DFT results

* InGaZnO₄ (amorphous, low density, 5.53 g/cm³), Zn atom (bonded to 4 O; 3.76 Å from the defect) at an O vacancy (charge 0; the missing O was bonded to 3 In and 1 Zn; nearest metals In at 1.7 Å, Zn at 2.0 Å, In at 2.5 Å, In at 2.9 Å and In at 2.9 Å): HSE06 on r²SCAN geometries (remark: such values missed their lab check; a learned potential made the glass; the sign means little, as η is near 1) zinc-67 quadrupolar coupling C_Q 24.3 MHz
* Zn substituting for Cu at the (101)[010] symmetric tilt grain boundary in θ-CuAl2, 1.08 solute atoms per nm²: PBEsol (remark: not checked against measurements; a lower structure of the clean boundary exists; the solute's site lies off the boundary plane) minimum E_seg with respect to an equivalent bulk CuAl₂ site (negative if bound) -0.01 eV
* (0001)-oriented β-Si₃N₄ covered by NH₂ and NH species at respective areal densities of 6.0 and 6.0 per nm², etch step (*N)2(*NH)Si(OCH3) + HF(g) → (*N)2SiF(OCH3)···*NH2 (HF adding across the Si-N back bond (to *NH)), 1.50 nm² slab model: HSE06-D3(BJ)//r²SCAN+rVV10 (remark: not checked against measurements) E_ads of the reactant (negative if bound) -0.70 eV, ΔE (separated reactants → product) 0.49 eV, product energy relative to the separated reactants at the best site found 0.36 eV
* elementary step H₂O* → OH* + H* on EtCp-covered Ru(0001) (1.9 EtCp nm⁻²), lateral cell area: 1.59 nm²: harmonic transition-state theory on RPBE//rev-vdW-DF2 log10 of the site-normalized backward rate constant in s⁻¹ at unit coverages, 300 °C 3.6
* elementary step CH₂NCH* + * → CH₂N* + CH* on tetragonal MoSi₂(112) with Si termination: harmonic transition-state theory on RPBE//rev-vdW-DF2 (remark: the surface itself rearranges) log10 of the forward rate coefficient in s⁻¹ at 200 °C -2.2, log10 of the forward rate coefficient in s⁻¹ at 300 °C 0.5, log10 of the forward rate coefficient in s⁻¹ at 400 °C 2.4, log10 of the site-normalized backward rate constant in s⁻¹ at unit coverages, 300 °C -3.8
* pair of neutral Al and Cl atoms in vacuum, lowest electronic state found, unrestricted calculation: scalar-relativistic r²SCAN mean-square total spin ⟨S²⟩ at a distance of 0.4 Å 2.01, mean-square total spin ⟨S²⟩ at a distance of 0.45 Å 2.00, mean-square total spin ⟨S²⟩ at a distance of 0.5 Å 2.00, mean-square total spin ⟨S²⟩ at a distance of 0.6 Å 2.00, mean-square total spin ⟨S²⟩ at a distance of 0.7 Å 0.00, mean-square total spin ⟨S²⟩ at a distance of 0.8 Å 0.00
* AlN(0001) (initially 0.75 ML NH₂ + 0.25 ML NH₃ filling the Al top sites) with 6.0 Cl atoms per nm² in place of NH₂, A = 1.00 nm² per surface cell: r²SCAN+rVV10 (remark: a rebuilt layer, which a real surface needn't reach; the polar slab has an unscreened field) average Bader charge, before surface modification, on surface Al atoms that receive 1 added Cl 2.50 e, mean Bader charge of surface Al bonded to 1 added Cl, after modification 2.49 e, mean d(Al–N) of intact back bonds, pre-modification, surface Al receiving 1 added Cl 1.899 Å, d_bb(Al–N), mean over intact back bonds, after modification, surface Al bonded to 1 added Cl 1.880 Å
* Si(100)-(2×1), with one Br on each dimer atom, one impact of a neutral 25 eV Ar atom, incident along the normal, on a line that passes 0.53 Å from Si 2.5 Å below the top and 1.39 Å from Si 3.8 Å below the top, slab at 0 K, depths below the host's highest atom, negative above it: r²SCAN molecular dynamics (remark: one trajectory, not a mean) projectile KE after 37.9 fs 22.61 eV, projectile KE after 44.1 fs 22.91 eV, projectile KE after 64.2 fs 6.80 eV, projectile KE after 86.2 fs 2.09 eV, projectile KE after 239.2 fs 1.18 eV, projectile KE after 356.8 fs 3.64 eV
* RuAl(001)/KNbO₃(001)/RuAl(001) capacitor (P4mm film, Ru-terminated electrodes) under short-circuit boundary conditions, 17 cation planes with KO outermost, RuAl (structure type CsCl) strained to the film's in-plane cell, sharp-interface monodomain model, planes indexed across the film from the tail to the head of P: r²SCAN+rVV10 (remark: not checked against measurements; the electrode is strained by up to 5.8%) cation–anion polar displacement along the film normal in cation plane 13 0.08 Å, cation–anion polar displacement along the film normal in cation plane 14 0.14 Å, cation–anion polar displacement along the film normal in cation plane 15 0.06 Å, cation–anion polar displacement along the film normal in cation plane 16 0.13 Å, cation–anion polar displacement along the film normal in cation plane 17 -0.21 Å
* reaction MoHCp2* → MoH(Cp)* + (Cp)* on Mo/N-terminated β-Mo2N(001): r²SCAN+rVV10//rev-vdW-DF2 (remark: this method puts whole depositions too far uphill) reaction energy with each species adsorbed separately -0.46 eV
* aqueous Ge(OH)₃-OSiH₃ + H₂SO₄ reaction (Ge–O cleavage, SiGe oxide cluster model), microsolvated by 3 additional H2O, c(preassociated etchant) = 1 mol/L, associative path: ωB97M-V/SMD//B3LYP-D4 (remark: this method missed its lab check; the change with temperature is unreliable) ΔG‡ at 80 °C (maximum rise in G from the reactants or any prior minimum) 51.9 kJ mol⁻¹, log10 of the reaction rate per bond in 1/s from the Eyring equation at 80 °C with the preassociated etchant complex at 1 M 5.2, ΔG‡ at 160 °C (maximum rise in G from the reactants or any prior minimum) 68.0 kJ mol⁻¹, log10 of the reaction rate per bond in 1/s from the Eyring equation at 160 °C with the preassociated etchant complex at 1 M 4.8
* splitting of chemisorbed SiH₃OH into adsorbed SiH₂OH and a hydrogen adatom on Si-terminated Mo₃Si(110): harmonic transition-state theory on r²SCAN+rVV10//rev-vdW-DF2 (remark: the same calculation in rev-vdW-DF2 missed its lab check on barriers; no saddle was found on the path) log10 of the forward rate coefficient in s⁻¹ at 200 °C 11.3, log10 of the forward rate coefficient in s⁻¹ at 300 °C 11.7, log10 of the forward rate coefficient in s⁻¹ at 400 °C 12.1, log10 of the site-normalized backward rate constant in s⁻¹ at unit coverages, 300 °C 12.4, common logarithm of the reaction probability per molecule striking the surface from the gas at 300 °C 0.0
* rock-salt HfN (Fm-3m): optB88-vdW//rev-vdW-DF2 (remark: not checked against measurements) Gibbs formation energy at 200 °C under 1 bar N₂, from solid Hf, harmonic phonons -1.643 eV per atom, Gibbs formation energy at 300 °C under 1 bar N₂, from solid Hf, harmonic phonons -1.595 eV per atom, Gibbs formation energy at 400 °C under 1 bar N₂, from solid Hf, harmonic phonons -1.549 eV per atom
* [CeF₅(H₂O)]2- + F- = [CeF₆]3- + H₂O (aqueous): PBE0-D3(BJ)/SMD//B3LYP-D4 with 12 explicit outer waters (remark: the same calculation in ωB97M-V/SMD missed its lab check; the method's mean absolute error on like measurements is 2.2 log units) log K for binding at 25 °C 0.5
* 3C-SiC (F-43m), Mo on C's site, charge +2, Mo relaxed off the site: HSE06 (remark: from a small supercell, whose images affect the defect strongly) smallest eigenvalue of the on-site force-constant matrix of Mo 17.8 eV/Å², intermediate principal value of the onsite force-constant tensor Φ_ii of the molybdenum atom 32.2 eV/Å², on-site IFC of Mo (stiffest axis) 32.2 eV/Å²
* Si(ads) on Ti₅Si₃(0001), mixed Si–Ti termination, lateral cell area: 1.44 nm²: rev-vdW-DF2 (remark: not checked against measurements; lies above a mixture of thinner and denser layers in rev-vdW-DF2) adlayer formation energy per adsorbate at 14.6/nm², with gaseous SiH₄ and H₂ as reference states -0.37 eV
* methylated amorphous SiO₂ with 2.8 Si-CH₃/nm² and 1.4 OH/nm² (model of SiOCH), reaction WF6 → WF5* + F* (opening one of the surface's Si-O bonds), slab cell with a surface area of 1.45 nm²: r²SCAN+rVV10 (remark: one patch of a glass that a learned potential made; the slab may have a lower form) q_Bader of the reacting Si atom at the transition state 3.36 e, q_Bader of the reacting O atom at the transition state -1.34 e, q_Bader of the reacting W atom at the transition state 3.43 e, q_Bader of the reacting F atom at the transition state -0.86 e
* amorphous HfO₂ surface with an OH density of 6.7 nm⁻², HfI4 adsorbed on a full inhibitor layer of ethanol (bound by EtOH + OH* → C2H5O* + H2O; 5.9 per nm²), slab cell with a surface area of 1.19 nm²: transition-state theory on ωB97M-V//r²SCAN+rVV10 (remark: not checked against measurements; one patch of a glass that a learned potential made; with estimated vibrations) activation energy for molecular desorption from the Arrhenius equation at 250 °C 0.76 eV, log10[k_des,mol (s⁻¹)] at 150 °C 8.7, log10[k_des,mol (s⁻¹)] at 250 °C 10.5, log10[k_des,mol (s⁻¹)] at 350 °C 11.6
* cobalt disilicide (Fm3̄m, cubic), Co vacancy (v_Co) diffusion, self-diffusion, rich conditions limited only by precipitation of the pure elements or spontaneous vacancies, not by secondary compounds: PBEsol on r²SCAN geometries (remark: the same calculation in r2SCAN missed its lab check; diffusion in real samples may be far faster) diffusion activation energy at the equilibrium vacancy concentration under Co-rich conditions 4.82 eV, diffusion activation energy at the equilibrium vacancy concentration under Si-rich conditions 3.08 eV
* the gas-phase reaction Ru(dmpd)2 → Ru(CH3C(CH2)CHC(CH2)CH2) + CH3C(CH2)CH2C(CH2)CH3, dmpd: 2,4-dimethylpentadienyl: PBE0-D3(BJ) (remark: not checked against measurements) heat of reaction, ΔH, at 298 K 406.2 kJ mol⁻¹, ΔS_rxn (298 K, 1 bar) 238 J/(mol K)
* the reaction NO* → N* + O* on Cu(111): RPBE//rev-vdW-DF2 forward activation barrier from the adsorbed reactant 1.83 eV
* Mn segregated to the coincidence interface between Cu(111) and C-terminated 3C-SiC(1̄1̄1̄), 0.72 nm² of interface per solute atom, surface cell ratio 13:9, relative rotation 13.9°, residual SiC strain -1.4% / -1.4%: PBEsol (remark: not checked against measurements; an idealized interface, with no sites tried inside the SiC) energy change on moving the solute from a substitutional site in bulk Cu to the most stable segregation site -0.68 eV
* orthorhombic Pbcn (non-polar) HfO₂ doped with W at a 12.5% cation-site fraction, charge balanced by cation vacancies at a 6.25% cation-site fraction, cell and ions relaxed to zero stress, single Hf₂₆W₄O₆₄ SQS cell: PBEsol (remark: not checked against measurements) E − E_Pca2_1 2.3 meV per formula unit
* amorphous InGaO_x (In/Ga = 1/5), O atom (bonded to 3 Ga; 3.06 Å from the defect) at an O vacancy holding one H (charge -1; as H on metal; the missing O was bonded to 3 Ga; nearest metals Ga at 2.1 Å, Ga at 2.2 Å, Ga at 2.3 Å, Ga at 3.1 Å and Ga at 3.7 Å): HSE06 on r²SCAN geometries (remark: such values missed their lab check; a learned potential made the glass; metals trap two of the electrons, and in HSE06 such forms are almost never as stable as charge +1; includes a lasting rearrangement of the glass) ¹⁷O quadrupolar coupling constant C_Q 5.34 MHz
* nickel monosilicide (Pnma, orthorhombic), Nb substituting for Si: r²SCAN + defect scattering theory (remark: not checked against measurements) direction-averaged residual resistivity per atomic percent in the dilute limit 34.7 μΩ cm per at.%, a-axis residual resistivity per atomic percent in the dilute limit 28.6 μΩ cm per at.%, dρ_0,b/dc (c → 0) 40.2 μΩ cm per at.%, out-of-plane (c-axis) residual resistivity per at.%, dilute limit 35.2 μΩ cm per at.%
* layer of adsorbed OH on N-terminated ε-TaN(101̄1), lateral cell area: 1.12 nm²: rev-vdW-DF2 (remark: the surface itself rearranges; at best metastable in rev-vdW-DF2; a forced packing, past saturation) surface work function at 14.3 adsorbates/nm² 4.53 eV, average Bader charge per adsorbate at a coverage of 14.3 nm⁻² -0.54 e
* the gas-phase reaction Zr(iPr)(OMe)3 → Zr(OMe)3 + iPr: PBE0-D3(BJ) (remark: not checked against measurements) bond-breaking enthalpy at 298 K 245.7 kJ mol⁻¹, ΔS_rxn at 298 K and 1 bar 192 J/(mol K)
* SiH₂Cl₂ on the silicon-terminated (021) surface of C49-phase TiSi₂ (lattice parameters a < c < b): detailed balance with unit sticking on optB88-vdW//rev-vdW-DF2 (remark: the same calculation in rev-vdW-DF2 missed its lab check on binding energies; some starts fell apart, so it may be short-lived) log10(k_des/s⁻¹) at 200 °C 11.8, log10(k_des/s⁻¹) at 300 °C 12.4, log10(k_des/s⁻¹) at 400 °C 12.7
* cyclopentadienyl (Cp) adlayer on Al/Ni-terminated NiAl(110), lateral cell area: 1.64 nm²: r²SCAN+rVV10//rev-vdW-DF2 (remark: not checked against measurements; a forced packing, past saturation) adlayer formation energy per adsorbate at 6.1/nm², with gaseous CH₄ and H₂ as reference states 7.41 eV
* porous organosilicate glass (SiCOH) with a CH3:Si ratio of 2:3 (Si₂₇C₁₈O₄₅H₅₄ model), one He atom, saddle point at a single cell's diffusion bottleneck, whose center is 3.19 Å from the closest atom of the guest-free glass, closest contact d(He–H) = 3.22 Å: r²SCAN+rVV10 (remark: the glass is a bond-switching model) net Bader charge of the helium atom 0.00 e, largest shift in position of a host atom 0.04 Å, E_strain (glass) 0.00 eV
* reaction AlHBr₂(g) + e⁻ → AlHBr⁺(g) + Br⁻(g) + e⁻: CCSD(T)//ωB97X-D3(BJ) (remark: not checked against measurements) reaction threshold energy from thermochemistry at 0 K 8.35 eV
* one Xe atom on free-standing monolayer h-BN with a six-atom hole (one ring) whose 6 rim atoms each carry one H: r²SCAN+rVV10 ZPE correction to the energy of the transition state for passing through, relative to the free gas 0.015 eV